Q: What does ωB97M-V/C-PCM//B3LYP-D4 give for Si–H bond oxidation by peracetic acid (PAA) in water for the Si(SiH3)(SnH3)(OH)-H cluster model of SiGeSn (1 M etchant, +3 explicit H2O, multi-step oxidation) (remark: this method missed its lab check)?
A: The activation free energy at 25 °C (largest rise from the reactants or any earlier minimum) is 109.2 kJ mol⁻¹ and the decadic logarithm of the Eyring–Polanyi rate per bond in s⁻¹ at 25 °C with etchant at 1 mol dm⁻³ is -6.3.

Task: estimate the r2SCAN on HSE06 geometries result for a Ti atom occupying a Si lattice site complexed with a F atom occupying a C lattice site (Ti_Si–F_C) in 4H-SiC (4H polytype, charge 0, spin 1/2, on the hexagonal site of Si and the quasi-cubic site of C, about Cs symmetry, nucleus: Si with 3 C at 1.86 to 1.93 Å, 2.88 Å from the atom with the most spin, mean of 2 alike) (remark: the isotropic part lacks core polarization).
Answer: Si-29 contact hyperfine constant -94.1 MHz and ²⁹Si anisotropic HFCC A_aniso (A∥ = A_iso + 2A_aniso) -14.0 MHz